Calculated properties

water-induced splitting of the Si–N linkage of Si(OH)$_3$-NHSi(NH$_2$)$_3$ (a molecular model of silicon nitride) in aqueous media, +3 explicit H2O, pure H2O, associative, not the lowest path found by LC-ωPBE-D3(BJ)/SMD//B3LYP-D4 (remark: this method missed its lab check; ωB97M-V's Si-N barriers are far below those from measured etch rates) → Gibbs energy barrier at 25 °C (largest rise from the reactants or any minimum reached first) 76.2 kJ/mol